DFT results

formula, case, method, remark, result
(101)-oriented α-cristobalite SiO₂ with a single-silanol surface concentration of 4.9 × 10¹⁴ cm⁻², "Hf atom (in C8H20HfN2; bonded to 2 N, and to 2 O of the surface) of the adsorbed product of the step O-Hf(NEt2)3* + H → O-Hf(NEt2)2* + HNEt2 (earlier: Hf(NEt2)4 binds at O-H and loses NEt2 as HNEt2), adsorbed at a surface density of 0.61 × 10¹⁴ per cm²", r²SCAN+rVV10, the product may have lower forms, shortest Hf-N bond distance 2.01 Å; largest bonded Hf–N distance 2.02 Å; shortest Hf(adsorbate)–O(surface) bond length 1.97 Å; longest adsorbate–surface Hf–O bond 2.48 Å; Δz above the uppermost heavy atom of the adsorbate-free surface 1.3 Å
monoclinic HfO₂, "complex of titanium substituting for hafnium and nitrogen substituting for oxygen (Ti_Hf–N_O), charge state 0, total spin 1/2, O site with CN = 3 (avg. O–Hf 2.08 Å), point group ≈ C1", r²SCAN on HSE06 geometries, this charge is never the stable one, net unpaired spin on all hafnium atoms combined 0.00 electrons; net unpaired spin on all nitrogen atoms combined 0.83 electrons; net unpaired spin on all oxygen atoms combined 0.20 electrons; net unpaired spin on all titanium atoms combined -0.03 electrons